compound, space group, system, theory, remark, result
cubic yttria, Ia-3, "V_O-V_Y associate, charge -1, on the Y site with 6 O at 2.25 to 2.33 Å, atom: Y with 6 O at 2.14 to 2.40 Å, 3.4 Å from the defect", PBEsol ΔSCF on r²SCAN geometries, "such values missed their lab check, which had only other elements", core-level Y 3d binding-energy shift (relative to the same site in the perfect crystal) -0.71 eV; core-level Y 3d binding-energy shift (relative to the mean over Y's sites in the perfect crystal) -0.63 eV
amorphous Y2O3 on amorphous SiO2, -, Y atom (bonded to 8 O at 2.11 to 2.94 Å; 0.5 Å into the amorphous Y2O3 from the interface) in a stack, PBEsol ΔSCF on HSE06 geometries, atoms' shifts narrowly missed their lab check; one small model of the interface, core-level Y 3d binding-energy shift (relative to the mean line inside the amorphous Y2O3) 0.66 eV; initial-state part of the Y 3d shift (relative to the mean line inside the amorphous Y2O3) 0.55 eV; final-state (screening) part of the Y 3d shift (relative to the mean line inside the amorphous Y2O3) 0.11 eV
diamond-cubic germanium, Fd-3m, "point defect Y_Ge, at the measured lattice, charge +1, atom: Y with 10 Ge at 2.69 to 3.65 Å, part of the defect", PBEsol ΔSCF on r²SCAN geometries, "such values missed their lab check, which had only other elements; one k-point can split like atoms by about 0.3 eV; less sure, as charge may have moved towards the hole", core-level Y 3d binding-energy shift (relative to Y on Ge's site at charge -1) -0.47 eV
ordered Hf0.5Zr0.5O2, Pc, "Y_Zr-H_i associate, polar orthorhombic phase, Hf and Zr in alternate (001) planes, charge 0, atom: Y with 7 O at 2.15 to 2.41 Å and 1 H at 2.42 Å, part of the defect", PBEsol ΔSCF on r²SCAN geometries, "such values missed their lab check, which had only other elements", core-level Y 3d binding-energy shift (relative to Y on Hf's site at charge -1) 0.22 eV